DFT results

Formula & System & Theory & Remark & Substitution energy [eV] \\
\hline
α-silicon nitride & Bi(Si) defect (site 1 of 2), 1 out of 12 & r2SCAN+D3(BJ) & doubtful: it includes the strain energy of another functional's geometry & 8.43 \\